DFT-PBEsol run on β-Si3N4(0001) functionalized with NH2 at 6.0/nm² and NH at 6.0/nm², band of the antisymmetric C-H stretch of CH3 bonded to Si (2 modes per cell) at the reacting site after the step N-H* + SiMe2(NMe2)2 → N-SiMe(NMe2)2* + CH4, 1.5 nm² cell (remark: such values missed their lab check in r2SCAN+rVV10; the product may have lower forms) finished: harmonic vibrational frequency (intensity-weighted average) = 3024 cm⁻¹
DFT-PBEsol run on Si(001)-(2×1):H surface (termination intact outside the sites involved), band of the Ge-Si stretch of SiH3 bonded to Ge (mixed with the motion of the slab's own bonds; one mode per cell) at the reacting site after the step SiH4(g) → SiH3* + H* (at the two atoms of one dimer (bare Si and bare Ge)), 2.4 nm² cell (remark: the product may have lower forms) finished: vibrational frequency in the harmonic approximation = 346 cm⁻¹